formula & space group & case & functional & remark & result \\
\hline
cubic diamond (carbon) & - & As interstitial (As$_{\mathrm{i}}$), q = +1, 2 unpaired spins, without phonon-carrier scattering & PBEsol (partly with r2SCAN force constants) + T-matrix and Boltzmann transport & the same calculation in r2SCAN missed its lab check on dopants that give free carriers; leaves out scattering by the defect's spin or reorientation; from a small supercell, whose images affect the defect strongly & defect concentration n$_{d}$ that lowers κ$_{L}$ by 10% at 300 K 7.9e+17 cm⁻³; defect concentration n$_{d}$ that lowers κ$_{L}$ by 50% at 300 K 1.2e+19 cm⁻³ \\
splitting of the cyclic adsorbate CH$_{2}$CHCHCHCHCH into adsorbed C$_{6}$H$_{6}$ and one hydrogen adatom on the (111) face of copper & - & - & optB88-vdW//rev-vdW-DF2 & the same calculation in rev-vdW-DF2 missed its lab check & barrier height from the adsorbed reactant to the transition state 0.54 eV \\
Mo$_{2}$GaC MAX phase & P6$_{3}$/mmc & relaxed using the r2SCAN functional & LAK & - & ballistic conductance per unit area across the (0001) plane 0.519 ×10¹⁵ S/m²; ballistic conductance per unit area across the (10$\bar{1}$0) plane 0.884 ×10¹⁵ S/m²; ballistic conductance per unit area across the (11$\bar{2}$0) plane 0.885 ×10¹⁵ S/m²; ballistic conductance per unit area across the (10$\bar{1}$1) plane 0.875 ×10¹⁵ S/m² \\
adsorbed NO on 4H-SiC(0001):H with every surface Si site bearing one H & - & coverage 1.02 × 10¹⁴ cm⁻², molecular state & r2SCAN+rVV10 & at best metastable, as a reacted form is lower in r2SCAN+rVV10 & E$_{def}$(surface) 0.00 eV; adsorbate contribution to the deformation energy 0.00 eV; interaction energy between the distorted adsorbate and distorted surface -0.09 eV; nonlocal vdW term of the adsorption energy -0.07 eV; ΔZPE_ads 0.01 eV; maximum adsorbate vibrational wavenumber (harmonic approximation) 1946 1/cm \\
IGZO & P2/m & O–Mg defect pair (O$_{\mathrm{i}}$–Mg$_{\mathrm{Zn}}$), Ga and Zn ordered in rows, charge +1, spin 1/2, about Cs symmetry, nucleus: In with 5 O at 2.07 to 2.20 Å, 2.59 Å from the atom with the most spin & r2SCAN on HSE06 geometries & - & ¹¹⁵In nuclear quadrupole coupling constant 190 MHz; net spin within the atom's Voronoi cell -0.002 electrons \\
bcc W(110) / Rh2Si-terminated MnP-type RhSi(101) junction & - & from bottom to top, interface supercell of 11:3 surface cells, strain no more than 2.2%, close-packed rows 4° off those of the crystal before & LAK + Landauer transport & the same calculation in r2SCAN missed its lab check on sharp joins of pure metals; an idealized interface; may not be converged; sensitive to the cell, as the crystal has few channels & AR 6.03 fΩ m²; mean electron reflection probability for incidence from the lower W 84.7 %; mean electron reflection probability for incidence from the upper RhSi 44.7 %; Landauer G/A 0.1072 ×10¹⁵ S/m² \\
S at the Ir(111)/3C-SiC(111) coincidence interface with Si-terminated SiC & - & Γ = 1/0.77 atoms/nm², 4:3 interface supercell, twisted by 30°, SiC lattice strained 1.9% and 1.9% & RPBE & the same calculation in r2SCAN missed its lab check; an idealized interface, with no sites tried inside the SiC; the conductor would break within itself first & ΔW$_{sep}$ per solute atom (Rice-Wang), solute on the Ir fracture surface, negative for embrittlement -3.60 eV \\
isolated Ni atom on defective free-standing ML 1H-MoTe$_{2}$ (one V_Te, upper Te sublayer) & - & - & rev-vdW-DF2 on r2SCAN+rVV10 geometries & the same calculation in r2SCAN+rVV10 missed its lab check & maximum binding energy over all sites, relative to the free atom (positive = bound) 4.65 eV; energy at the top of the pass-through barrier, relative to the atom far from the sheet -3.77 eV \\
gas-phase ion-pair formation e⁻ + Ge(O)Me2 → GeMe2⁺ + O⁻ + e⁻ & - & - & ωB97M-V//ωB97X-D3(BJ) & not checked against measurements; unsure, as CCSD(T) disagrees & 0 K thermochemical limit for the reaction 11.03 eV \\
boron-doped Si$_{3}$Ge (P-4m2) containing 7.5×10²⁰ cm⁻³ of substitutional B_Ge (6.25% of that sublattice) & - & atomically ordered alloy, neutral dopants on a regular lattice, r2SCAN cell of the dopant-free crystal, SOC off & r²SCAN & not checked against measurements & depth of the Fermi level below the VBM 0.277 eV; depth of E$_{F}$ below the CB edge 0.842 eV \\
α-AlF3(01-12) with one added AlF3 unit & - & reaction Al* + 3 F* + 3 SiI4(g) → AlI3(g) + 3 SiFI3(g) at the added Al atom (originally bonded to 5 F), 1.92 nm² cell & HSE06-D3(BJ)//r2SCAN+rVV10 & r2SCAN+rVV10 missed its lab check on which materials etch & ΔE$_{overall}$ per atom removed 2.63 eV \\
isolated slab with 8 metal-atom layers built from bulk ferroelectric Pca21 ZrO$_{2}$ in the (011) orientation & - & polar c axis, Cl⁻ adsorption on the positive face and H⁺ adsorption on the negative face, 1 of each per 38 Å² surface cell & one-shot HSE06 on r2SCAN+rVV10 orbitals and geometries & not checked against measurements; rough, as the bare film leaves this phase & reaction energy ΔE per +/− charge pair deposited on the surfaces of the adsorbate-free slab, with HCl as reactant (negative if downhill) -0.982 eV \\
one Ni atom on free-standing monolayer 1H-WS2 with one W vacancy & - & - & RPBE on r2SCAN+rVV10 geometries & not checked against measurements; leaving the opening costs more & cross-layer diffusion barrier starting at the landing site 0.09 eV \\
Ru(0001), with a quarter layer of O in hcp hollows (2×2) & - & surface Ru atom (bonded to O and 9 Ru, and to 2 C of the adsorbate; 0.9 Å below the adsorbate-free surface's top heavy atom) beside intact adsorbed CoCp(CO)2, coverage 0.99 per nm² & r2SCAN+rVV10 & - & Ru–O bond length 2.05 angstrom; minimum Ru–Ru bond length 2.69 angstrom; largest bonded Ru–Ru distance 2.81 angstrom; distance from Ru to the nearest C atom of the adsorbate 2.11 angstrom; d$_{max}$(Ru–C_ads) 2.12 angstrom \\
amorphous SiO$_{2}$ surface with an OH density of 4.1 nm⁻² & - & reaction O-H* + HfCl4 → O-HfCl3* + HCl at a full inhibitor layer of 1,3-dimethylimidazol-2-ylidene (bound by IMe + H* → C5H9N2*; 0.7 per nm²), 1.45 nm² supercell, gas pressure 10 Pa & transition-state theory on optB88-vdW//r2SCAN+rVV10 & not checked against measurements; one patch of a glass that a learned potential made; the slab has a lower form; with estimated vibrations & log₁₀ of the net reaction rate per surface site (s⁻¹) at 150 °C, side reactions ignored 3.6; log₁₀ of the net reaction rate per surface site (s⁻¹) at 250 °C, side reactions ignored 4.1; log₁₀ of the net reaction rate per surface site (s⁻¹) at 350 °C, side reactions ignored 4.1 \\
the gas-phase dissociative electron attachment e⁻ + Et2S → CH3CHSCH2CH3 + H⁻ & - & parent molecule: diethyl sulfide & ωB97M-V//ωB97X-D3(BJ) & not checked against measurements & 0 K thermochemical limit for the reaction 3.13 eV \\
aqueous cleavage of the Ge-Si bond of Ge(OSiH3)3-SiH3 (a cluster model of SiGe under its native oxide) by water & - & alt. to lowest path found, associative mechanism, pure H₂O, 3 additional explicit H₂O & ωB97M-V/C-PCM//B3LYP-D4 & this method missed its lab check; ωB97M-V's barriers for Ge and SiGe are far above those from measured etch rates & largest free energy barrier at 25 °C measured from the reactants or any preceding minimum 204.3 kJ mol⁻¹ \\
amorphous In-Zn oxide (In:Zn = 1:3) & - & O atom (bonded to 1 In and 4 Zn at 1.98 to 2.40 Å), defect-free, quenched sample 2 & LAK on r2SCAN geometries & such values missed their lab check; a learned potential made the glass & ¹⁷O C_Q 2.16 MHz \\
HfO$_{2}$:Cd (Pca2₁, 9.38% cation-site substitution, 4.69% of O sites vacant for charge balance) & - & fully relaxed, single Hf$_{29}$Cd$_{3}$O$_{61}$ SQS & GGA-PBEsol & not checked against measurements & mean electronic dielectric constant 5.07 \\
iridium & Fm$\bar{3}$m & free-standing 3.11 nm thick (111) film, decomposed using atomic-sphere projections, conduction along [10$\bar{1}$] at 300 K, film of 14 atomic planes & r²SCAN & - & relative surface-state contribution to the ballistic conductance (states with over 75% weight within 5 Å of the surface) 2 % \\
gaseous SnCl4(PH3)⁻ & - & doublet, anion of: tetrachloro(phosphine)tin & ωB97X-D3(BJ) & - & shortest distance from the central tin atom to a ligand chlorine atom 2.398 angstrom; longest Sn–Cl distance from the central atom to a ligand 2.508 angstrom; d(Sn–P) 3.208 angstrom; min ∠Cl-Sn-Cl 98 °; θ$_{max}$(Cl–Sn–Cl) 152 °; minimum Cl-Sn-P angle 71 ° \\
interstitial H near the interface of SiO2 on Si(111) & - & 0.1 Å into the amorphous SiO2 from interface 2, bonded to 2 Si at charge +1, bonded to 1 Si at charge -1 & HSE & one site in one model & total spin magnetisation in charge state -1 0.00 μ_B; shortest bond distance from the H atom, to a neighbouring Si, charge state -1 1.502 angstrom; intrinsic atomic orbital (IAO) partial charge of H in charge state -1 -0.15 e \\
amorphous gallium-zinc oxide (5:1 Ga:Zn) & - & O atom (bonded to 3 Ga; 3.05 Å from the defect) (the higher in coupling of 2 such) at an O vacancy holding one H (charge +1; as H on metal; the missing O was bonded to 2 Ga and 2 Zn; nearest metals Ga at 1.9 Å, Zn at 2.0 Å, Zn at 2.3 Å, Ga at 2.4 Å and Ga at 3.2 Å) & r²SCAN & such values missed their lab check; a learned potential made the glass & ¹⁷O C_Q 5.84 MHz; EFG asymmetry parameter η 0.36 \\
gas-phase reaction SiF4(OMe2) → SiF4 + Me2O & - & - & PBE0-D3(BJ) & not checked against measurements; a ligand is only loosely held & bond dissociation enthalpy (BDE) at 298 K 16.7 kJ mol⁻¹; reaction entropy at 298 K and 1 bar 125 J/(mol K) \\
TaGa3 & I4/mmm & r2SCAN structure & LAK + Boltzmann transport with a constant mean free path & not checked against measurements & orbital contribution to the transverse MR ratio (3-axis avg., B·λ = 100 T·nm) 3.4 %; orbital contribution to the transverse MR ratio (3-axis avg., B·λ = 1000 T·nm) 90 %; orbital Δρ$_{∥}$/ρ$_{0}$ averaged over three axes at Bℓ = 100 T·nm 0.91 %; orbital Δρ$_{∥}$/ρ$_{0}$ averaged over three axes at Bℓ = 1000 T·nm 9.5 % \\
gas-phase bond fission of HCNH yielding HNC + H & - & parent molecule: iminomethyl radical & B2GP-PLYP-D3(BJ)//ωB97X-D3(BJ) & not checked against measurements & bond cleavage energy at 0 K 1.36 eV \\
single F-for-O substitution in an amorphous oxide with cation composition In:Ga:Zn = 1:4:1 & - & O position with first-shell Ga at 1.90, 1.90, 1.92 Å in the undefected host, E$_{F}$ at the CB minimum, (1/2)F$_{2}$ and (1/2)O$_{2}$ as energy references & HSE06 (relaxed in HSE06) & a learned potential made the glass; not checked against measurements; one site in one model; may include the glass's own relaxation; includes a lasting rearrangement of the glass & formation energy in charge state -1 0.35 eV \\
Σ43 (335)[1-10] symmetric tilt grain boundary in CsCl-type NiAl & - & - & r²SCAN & not checked against measurements; a lower structure may exist; the cut leaves faces that lie above the crystal's plain ones; may depend on the cell's size & interfacial work of separation 3.71 J/m² \\
amorphous gallium-zinc oxide (1:2 Ga:Zn) & - & Ga atom (neighbours O at 1.80, 1.84 and 1.87 Å; nearest metal Zn at 2.89 Å; 1.73 Å from the defect) with the most spin in its sphere at an O vacancy (charge +1; the missing O was bonded to 2 Ga and 1 Zn; nearest metals Ga at 1.7 Å, Zn at 1.9 Å, Zn at 2.5 Å, Ga at 3.2 Å and Zn at 3.6 Å) & r²SCAN & not checked against measurements; a learned potential made the glass; this method's Ga and In couplings were 30 to 70% too small in two measured radicals; the isotropic part lacks core polarization; this form is never the stable one in HSE06 & isotropic ⁶⁹Ga hyperfine interaction A$_{iso}$ 1353 MHz; smallest-magnitude ⁶⁹Ga A-tensor principal value 1289 MHz; principal ⁶⁹Ga hyperfine coupling constant of intermediate magnitude 1290 MHz; principal value of A(⁶⁹Ga) with the largest magnitude 1480 MHz \\
α-silicon nitride & - & Mn at the Si position (MnSi), 6c Wyckoff site, 4 N neighbors, mean distance 1.74 Å & DD-RSH-CAM & this charge state isn't settled & distance between Mn and its nearest neighbor N in the -1 charge state 1.85 angstrom; off-centre displacement of the Mn atom at charge -1 0.10 angstrom; distance between Mn and its nearest neighbor N in the -2 charge state 1.97 angstrom; off-centre displacement of the Mn atom at charge -2 0.11 angstrom \\
amorphous In-Ga-Zn oxide (In:Ga:Zn = 4:2:3) & - & O atom (bonded to 4 In; 3.21 Å from the defect) at an O vacancy holding two H (charge +2; as one H on metal and a hydroxyl; the missing O was bonded to 3 In and 1 Zn; nearest metals In at 2.0 Å, Zn at 2.1 Å, In at 2.3 Å, In at 2.7 Å and Ga at 3.1 Å) & HSE06 on r2SCAN geometries & such values missed their lab check; a learned potential made the glass; the sign means little, as η is near 1 & ¹⁷O C_Q 1.78 MHz \\
surface reaction SiHF$_{2}$* → SiF$_{2}$* + H* on the Si-terminated PtSi(011) surface (axes b < a < c) & - & - & optB88-vdW//rev-vdW-DF2 & not checked against measurements & surface reaction energy ΔE, each adsorbate in its own cell -0.30 eV \\